(0001) CoAl3 surface (space group P6_3/mmc), spin polarisation off / DFT (r2SCAN) / work function Φ: 3.6 eV
ScTaN2 (space group P6_3/mmc) / DFT (r2SCAN) / atomic volume: 11 A^3/atom
FePd5 (space group Cmmm), neutral Fe vacancy / DFT (r2SCAN) / total magnetic moment change ΔM upon vacancy formation: -3.24 Bohr magnetons
trippkeite (CuAs2O4) / DFT (r2SCAN) / elastic shear modulus: 17 GPa / elastic modulus: 44 GPa
LaBiO4 (space group C2/c) / DFT (r2SCAN) / K_0: 122 GPa
SnGeF4 (space group Aem2) / r2SCAN+rVV10 / atomic volume: 16 A^3/atom
(100) schafarzikite-type ZnSb2O4 surface / DFT (r2SCAN) / surface energy σ: 0.4 J m⁻²
Th2NS (space group R-3m), (10-11) surface / DFT (r2SCAN) / surface energy σ: 1.2 J m⁻²
Li2Ga2TiGeO8 (space group R3) / derived from the study of a defect (r2SCAN, against HSE06's band edges), and from the study of self-trapping (r2SCAN, with the carrier's self-interaction removed) / ΔE for replacing h⁺ with H⁺: -1.54 eV
orthorhombic LaScO3 (space group Pnma), (100) surface / r2SCAN+rVV10 / semilocal ionization energy: 6.28 eV / CBM depth below vacuum (semi-local functional): 1.77 eV
β-Mg3As2 / hybrid DFT (HSE06) / calculated direct gap E_g^dir: 1.77 eV; vs expt.: Mg3As2 (cubic, Ia-3): band gap 2.6 eV
K7NaSn8O12 (space group R3) / hybrid DFT (HSE06) / calculated band gap in the presence of spin-orbit coupling: 1.80 eV / theoretical density: 4.10 g/cm3 / formation energy with respect to competing phases: 20 meV per atom
Y6In3O2 (space group I4/mmm) / DFT (r2SCAN) / elastic shear modulus: 33 GPa / elastic modulus: 86 GPa
CsGe2SiP3 (space group Pnma) / r2SCAN+rVV10 / theoretical density: 3.82 g/cm3 / cohesive energy E_c: 3.82 eV per atom
Mo3Si4 (space group I4/mmm) / DFT (r2SCAN) / net spin moment: 0.0 μB/atom
ZnSnP2 (space group P-42c) / DFT (r2SCAN) / theoretical density: 4.52 g/cm3 / formation energy with respect to competing phases: -25 meV per atom / cohesive energy E_c: 3.14 eV per atom; vs expt.: ZnSnP2 (chalcopyrite, I-42d): density 4.52 g/cm³ (298 K, X-ray)
(110) VNi12AuZn2 surface (space group I4/mmm) / DFT (r2SCAN) / surface energy σ: 2.2 J m⁻²
Zr2Ni5Rh (space group Amm2) / DFT (r2SCAN) (remark: the magnetic order is undecided) / largest atomic magnetic moment: 0.14 Bohr magnetons / net magnetization: 0.05 T / abs(P(E_F)): 72 % / FM stabilisation energy against the most favourable competing order: 2 meV per magnetic atom
TeO3 (space group R-3c), (21-31) surface / DFT (r2SCAN) / ionization energy: 6.3 eV
Sn7As18 (space group R-3m) / r2SCAN+rVV10 / K_0: 37 GPa
(112) Ir2Ga surface (space group P2/m) / DFT (r2SCAN) / work function Φ: 5.1 eV
CaSi2O5 (space group Pnma), (100) surface / band alignment in G0W0 (on r2SCAN's bands) / IP (G0W0, most stable surface): 8.16 eV / EA (G0W0, most stable surface): 0.19 eV
TeSO6 (space group P-1) / r2SCAN+D4 / calculated direct gap E_g^dir: 1.53 eV
Cs2MgO2 (space group Ibam) / hybrid DFT (HSE06) / formation energy from the elements: -1.6 eV per atom